{"compound": "amorphous In2O3 (a-In2O3)", "system": "O atom (bonded to 4 In; 3.29 Å from the defect) at an O vacancy with one H 2.8 Å away (charge -1; as H on metal; the missing O was bonded to 4 In; the metals nearest to the vacant site are In at 1.8 Å, In at 2.1 Å, In at 2.1 Å, In at 2.6 Å and In at 3.7 Å)", "method": "LAK on r²SCAN geometries", "remark": "such values missed their lab check; a learned potential made the glass; it may ionize in a larger cell; metals trap two of the electrons, and in HSE06 such forms are almost never as stable as charge +1; the sign means little, as η is near 1", "quadrupole coupling C_Q of ¹⁷O [MHz]": -2.46}
{"compound": "amorphous Ga-Zn-O with Ga:Zn = 2:1", "system": "Ga atom (bonded to 4 O at 1.78 to 1.92 Å), melt-quench model no. 4, without defects", "method": "r²SCAN with semicore states", "remark": "such values missed their lab check; a learned potential made the glass", "quadrupole coupling C_Q of ⁷¹Ga [MHz]": 19.2}
{"compound": "Ru replacing Si at the (101) twin boundary in NiSi with the MnP structure", "system": "one solute per 1.01 nm² of boundary area", "method": "DFT-r2SCAN", "remark": "not checked against measurements; may depend strongly on the coverage; the fracture surfaces are metastable", "Rice-Wang change in the work of separation per solute atom (negative if embrittling) (solute left where the cleavage finds it) [eV]": 0.43, "change in the work of separation per area (solute left where the cleavage finds it) [J/m²]": 0.07, "free-surface segregation energy from a substitutional site in bulk NiSi (negative if bound) (solute left where the cleavage finds it) [eV]": -0.90}
{"compound": "surface reaction RuF5* → RuF4* + F* on the (110) face of CsCl-type RuSi with mixed Ru–Si termination and 7.2 preadsorbed CH3 per nm²", "system": "in-plane cell area 0.97 nm²", "method": "rev-vdW-DF2", "remark": "this method missed its lab check on clean surfaces' barriers; the saddle has no imaginary mode on a rigid slab; the surface itself rearranges; the layer rearranges into a higher form than its reference, and a lower one may exist; the saddle is mainly another motion than the bond's breaking", "energy of the transition state relative to the gas-phase reactant [eV]": -2.23, "energy of the transition state less that on the clean surface, both relative to the gas [eV]": 1.37}
{"compound": "fluorinated monoclinic ZrO2(-111), with 18.0 F per nm²", "system": "reaction Zr(acnac)3* + F* → Zr vacancy + ZrF(acnac)3(g) (acnac = 4-iminopent-2-en-2-olate) at a top Zr atom (originally bonded to 6 F; already out on the surface, 6.4 Å from its lattice site), in a rebuilt form of the surface, 1.33 nm² cell", "method": "RPBE//r²SCAN+rVV10", "remark": "not checked against measurements; crowded by its periodic images; includes a rearrangement of the surface; the last uptake includes an O atom's return to its site; the surface has many rebuilt forms, and lower ones may exist; the surface is metastable, as it has a lower form", "desorption energy of the etch product [eV]": -0.31}
{"compound": "hydrogen-terminated Ge(001)-2×1 surface", "system": "reaction GeCl4(g) + H* → GeCl3* + HCl(g) (exchange with a surface group; the two bonds swap partners) at a surface Ge atom, A = 2.56 nm² per surface cell", "method": "r²SCAN+rVV10", "remark": "not checked against measurements", "reaction energy (from the separated reactants to the separated products) [eV]": -0.46}
{"compound": "monoclinic HfO2", "space_group": "P21/c", "system": "Si–Si defect pair (Si_{Hf}–Si_{Hf}), net magnetization 0 μB (q = -2), 1 μB (q = -3), metastable geometry for q = -2", "method": "HISS", "remark": "one charge is never the lowest (negative U); the pair isn't bound at some charges", "mass-weighted displacement ΔQ between the charge states (-2/-3) [amu^½ Å]": 8.36, "largest displacement of an atom between the charge states (-2/-3) [Å]": 1.16}
{"compound": "a bilayer of GaSe-type GaInS2 (S-In-Ga-S from the bottom) on PtSe2 sliding from AbC AccA to AbC BaaB stacking", "system": "sites lettered from the bottom, anions in capitals, strained to a common lattice", "method": "optB86b-vdW", "remark": "not checked against measurements; sensitive to the choice of valence shells", "interlayer binding energy (in AbC AccA stacking) [meV/Å²]": 20.74, "sliding barrier (out of AbC AccA stacking) [meV per unit cell]": 19.18, "sliding barrier per area (out of AbC AccA stacking) [meV/Å²]": 1.603, "sliding barrier (out of AbC BaaB stacking) [meV per unit cell]": 17.96, "peak interlayer shear stress (out of AbC AccA stacking) [MPa]": 381}
{"compound": "P penetration TS at TiSi(210) (Si/Ti-terminated)", "system": "axes b < c < a, 1.0 P atoms/nm², between its most stable site up to 2.15 Å deep and that 2.15 to 4.3 Å deep", "method": "rev-vdW-DF2", "remark": "the saddle leads to a state with a displaced host atom", "largest displacement of a host atom [Å]": 1.11, "strain energy of the host lattice [eV]": 3.31}
{"compound": "sphalerite (ZnS)", "system": "Zn-site Ir (Ir_{Zn})", "method": "r²SCAN with HSE06 band edges", "remark": "spin-orbit coupling matters here, and is left out; less sure for a partly filled d or f shell; the host's gap may be too narrow", "transition level above valence band (+2/+1) [eV]": 0.49, "transition level below conduction band (+2/+1) [eV]": 2.89, "transition level above valence band (+1/0) [eV]": 1.07, "transition level below conduction band (+1/0) [eV]": 2.30, "transition level above valence band (0/-1) [eV]": 2.56, "transition level below conduction band (0/-1) [eV]": 0.82}
{"compound": "wurtzite ZnO", "system": "S–Cu defect pair (S_{O}–Cu_{Zn}), charge +2, spin 1/2, about C1 symmetry, nucleus: O with 1 S at 1.65 Å and 2 Zn at 2.06 to 2.07 Å, 2.7 Å from the atom with the most spin", "method": "r²SCAN on HSE06 geometries", "quadrupole coupling eQVzz/h of ¹⁷O [MHz]": -11.7, "net spin on the atom (in its Voronoi cell) [electrons]": 0.030}
{"compound": "C", "space_group": "Fd-3m", "system": "S on C's site next to S on C's site, charge +2, C3v symmetry, atom: the defect's S with the longer distance to its nearest C, with 3 C and 1 S as neighbours", "method": "DFT-r2SCAN", "on-site force constant (stiffest axis, with all other atoms held) [eV/Å²]": 50.1, "on-site force constant (middle axis, with all other atoms held) [eV/Å²]": 49.1, "on-site force constant (softest axis, with all other atoms held) [eV/Å²]": 34.9}
{"compound": "wurtzite AlN with Li on 8.33% of the cation sites and Si on 16.7% of the cation sites", "system": "stress-free, one quasi-random Al36Si8Li4N48 cell, lowest unconstrained path found for polarization reversal in 48 formula units", "method": "DFT (LDA)", "remark": "not checked against measurements", "switching barrier [meV per formula unit]": 92.3}
{"compound": "α-Al2O3", "space_group": "R-3c", "system": "C on Al's site next to Y on Al's site, charge +2, spin 1/2, about C1 symmetry, nucleus: Al with 5 O at 1.80 to 1.95 Å, 1.85 Å from the atom with the most spin", "method": "DD-PBE0 on HSE06 geometries", "quadrupole coupling eQVzz/h of ²⁷Al [MHz]": 6.08, "net spin on the atom (in its Voronoi cell) [electrons]": -0.003}
{"compound": "TaN(0001) (θ phase), NH-terminated with every next-layer N site filled by NH", "system": "reaction N-TaCl4* + H → N-TaCl3* + HCl (ligand's removal by a hydrogen atom; following N-H* + TaCl5 → N-TaCl4* + HCl; the grafted Ta is bonded to one N of the surface), A = 0.89 nm² per surface cell", "method": "transition-state theory on r²SCAN+rVV10", "remark": "not checked against measurements", "log10 of the rate constant of crossing the barrier in s⁻¹ (from the adsorbed state, 100 °C)": 10.0}
{"compound": "CoSi", "space_group": "P213", "system": "freestanding 1.86-nm-thick (110)-oriented thin film, 36-atomic-layer slab, Si-terminated on both sides, each cut 0.58 Å above the next Co/Si layer, transport along [001] at 300 K, projected onto atomic spheres", "method": "DFT-r2SCAN", "remark": "magnetic here, unlike the bulk, perhaps spuriously; functionals differ widely on its moments", "share of the ballistic conductance (layer 7 from the top, Si) [%]": 0.3, "share of the ballistic conductance (layer 8 from the top, Co/Si) [%]": 5.2, "share of the ballistic conductance (layer 9 from the top, Co) [%]": 6.0, "share of the ballistic conductance (layer 10 from the top, Co) [%]": 5.9, "share of the ballistic conductance (layer 11 from the top, Co/Si) [%]": 5.8, "share of the ballistic conductance (layer 12 from the top, Si) [%]": 0.2}
{"compound": "SiH3Cl adsorbed on Si-terminated Mo3Si(110) precovered with 5.9 I per nm²", "system": "1.35 nm² cell", "method": "r²SCAN+rVV10//rev-vdW-DF2", "remark": "the same calculation in rev-vdW-DF2 missed its lab check on clean surfaces; it binds differently on the clean surface", "change in adsorption energy from the clean surface (positive if weaker) [eV]": 1.45}
{"compound": "MoSi2", "space_group": "I4/mmm", "system": "freestanding 1.17-nm-thick (001)-oriented thin film, 9 atomic planes, both surfaces ending in Si 1.29 Å above the adjacent Mo plane as cut, ordered N overlayer adsorbed on the upper surface at a coverage of 9.7 atoms nm⁻²", "method": "PBEsol on rescaled r²SCAN geometries", "remark": "this method missed its lab check on elements' work functions", "work function (mean of the top and bottom faces) [eV]": 4.59}
{"compound": "tetragonal SrTiO3", "space_group": "I4/mcm", "system": "Ti-site Pd (Pd_{Ti}), charge -1, spin 1/2, about C1 symmetry, nucleus: Sr with 12 O at 2.56 to 2.90 Å, 3.39 Å from the atom with the most spin", "method": "DFT-HSE06", "remark": "some of the distortion may be the host's own; the sign means little, as η is near 1", "quadrupole coupling eQVzz/h of ⁸⁷Sr [MHz]": -12.7, "field-gradient asymmetry η": 0.95}
{"compound": "the aqueous cleavage of the Si-O bond of Si(C(CH3)3)(OH)2-OSiH3 (a cluster model of a low-k film or a silane's monolayer) by HF with H3O⁺", "system": "3 further explicit waters, etchant at 1 mol/L, its parts already together, an alternative to the lowest path found, associative path", "method": "LC-ωPBE-D3(BJ)/SMD//B3LYP-D4", "remark": "this method missed its lab check", "Gibbs energy barrier at 25 °C (largest rise from the reactants or any minimum reached first) [kJ/mol]": 80.3}
{"compound": "Ru", "space_group": "P63/mmc", "system": "random substitution of ruthenium by antimony, 3.1 defects per 100 lattice sites", "method": "LDA on PBEsol geometries", "density of states at the Fermi level [states/(eV atom)]": 0.80}
{"compound": "HfSi2", "space_group": "Cmcm", "system": "C49 (axes c < a < b), relaxed uniaxial tension in the [010] direction", "method": "DFT-r2SCAN", "distance between the Hf-Si neighbours that the load stretches most (at 0% tensile strain) [Å]": 2.952, "distance between the Hf-Si neighbours that the load stretches most (at 1% tensile strain) [Å]": 2.968, "distance between the Hf-Si neighbours that the load stretches most (at 2.5% tensile strain) [Å]": 2.992, "distance between the Hf-Si neighbours that the load stretches most (at 5% tensile strain) [Å]": 3.035, "distance between the Hf-Si neighbours that the load stretches most (at 7.5% tensile strain) [Å]": 3.081, "distance between the Hf-Si neighbours that the load stretches most (at 10% tensile strain) [Å]": 3.133}
{"compound": "Si", "space_group": "Fd-3m", "system": "(310) facet, 18.1 Å thick slab, stepped cut, 10.18 × 10.18 Å surface cell, γ = 115°, Si atom 0.90 Å below the topmost atom on one of the two faces", "method": "DFT-r2SCAN", "Bader charge [e]": 0.04, "shortest Si-Si distance [Å]": 2.26}
{"compound": "α-cristobalite SiO2(101) surface with 4.9 single silanol groups/nm²", "system": "reaction O-InMe2* + H → O-InMe* + CH4 (ligand's removal by a hydrogen atom; following O-H* + InMe3 → O-InMe2* + CH4; the grafted In is bonded to one O and one OH of the surface), in-plane supercell area of 1.63 nm²", "method": "transition-state theory on r²SCAN+rVV10", "remark": "not checked against measurements; a lower path may exist; an electron probably moves, or a bond changes, on adsorption; the surface has already gained unpaired spins", "log10 of the rate constant of crossing the barrier in s⁻¹ (from the adsorbed state, 100 °C)": 10.9, "log10 of the rate constant of crossing the barrier in s⁻¹ (from the adsorbed state, 200 °C)": 11.2, "log10 of the rate constant of crossing the barrier in s⁻¹ (from the adsorbed state, 300 °C)": 11.4, "log10 of the rate constant of crossing the barrier in s⁻¹ (from the adsorbed state, 400 °C)": 11.5}